Calculated properties

crystal  space group  case  theory  result
Ga$_3$N$_2$P(100) surface  Imm2  5.1 Å film  DFT (LDA)  theoretical band gap 1.00 eV
Al$_2$Ni$_3$Sr  P6/mmm  substitutional Ge impurity at the Al site, 1 in 12  DFT-r2SCAN  lattice parameter a 5.395 Å; lattice parameter c 3.745 Å; average of the 6 shortest interatomic distances from the doping site 2.413 Å; lattice volume change on a per-atom basis -0.120 %
GaPdY$_2$  P2$_1$/m  substitutional Cu impurity at the Pd site, 1 in 8  DFT-r2SCAN  lattice parameter a 5.929 Å; b 4.477 Å; lattice parameter c 7.481 Å; average of the 9 shortest interatomic distances from the doping site 2.963 Å; lattice volume change on a per-atom basis -0.122 %
AlYN$_2$(010) surface  Pna2$_1$  10.5 Å film  DFT-PBEsol  theoretical band gap 2.12 eV